crystal; case; method; remark; result
transition state in the aqueous oxidation of the Ge-Ge bond of Ge(GeH3)(OH)2-GeH3 (a cluster model of germanium) by Br2; "3 further explicit waters, etchant at 1 mol/L, one-step oxidation; at this point: 2 Ge-Br bonds form, Ge-Ge breaks and Br-Br breaks"; ωB97M-V/SMD//B3LYP-D4; -; "Wiberg bond order (WBO) of the germanium–germanium bond to the leaving group 0.69; central Ge atomic charge (IAO) 0.96 e; IAO partial charge of the leaving germanium atom 0.21 e; bond order (Wiberg) of the nascent Ge–Br bond 0.16"
second transition state in the aqueous oxidation of the Ge-Ge bond of Ge(GeH3)2(OH)-GeH3 (a cluster model of germanium) by peracetic acid with HF; "3 further explicit waters, etchant at 1 mol/L, its parts already together, multistep oxidation; at this point: 2 Ge-O bonds form, Ge-Ge breaks and O-O breaks"; ωB97M-V/SMD//B3LYP-D4; probably too high, as this functional overestimates saddles with a long O-O bond; "Wiberg bond order (WBO) of the germanium–germanium bond to the leaving group 0.69; central Ge atomic charge (IAO) 0.52 e; IAO partial charge of the leaving germanium atom 0.35 e; bond order (Wiberg) of the nascent Ge–O bond 0.07"
aqueous GeH2-Ge on an edge of a ten-atom cage cut from germanium and capped with H, as on a (100) face; before any attack on the bond shown by the dash; ωB97M-V/SMD//B3LYP-D4; -; "Wiberg bond order (WBO) of the germanium–germanium bond to the leaving group 0.98; central Ge atomic charge (IAO) 0.17 e; IAO partial charge of the leaving germanium atom 0.04 e; E_HOMO -8.899 eV; LUMO energy (may be a diffuse state) 0.932 eV"
transition state in the aqueous oxidation of the Ge-Ge bond of GeH(GeH3)2-GeH3 (a cluster model of germanium) by H2O2 with HCl; "3 further explicit waters, etchant at 1 mol/L, its parts already together, one-step oxidation; at this point: 2 Ge-O bonds form, Ge-Ge breaks, O-O breaks and H transfer"; ωB97M-V/SMD//B3LYP-D4; probably too high, as this functional overestimates saddles with a long O-O bond; "Wiberg bond order (WBO) of the germanium–germanium bond to the leaving group 0.76; central Ge atomic charge (IAO) 0.09 e; IAO partial charge of the leaving germanium atom 0.37 e; bond order (Wiberg) of the nascent Ge–O bond 0.20"
first intermediate in the aqueous cleavage of the Ge-Ge bond of Ge(GeH3)(OH)2-GeH3 (a cluster model of germanium) by OH⁻; "2 further explicit waters, etchant at 1 mol/L, associative path; at this point: adduct"; ωB97M-V/SMD//B3LYP-D4; -; "Wiberg bond order (WBO) of the germanium–germanium bond to the leaving group 0.92; central Ge atomic charge (IAO) 0.95 e; IAO partial charge of the leaving germanium atom 0.22 e"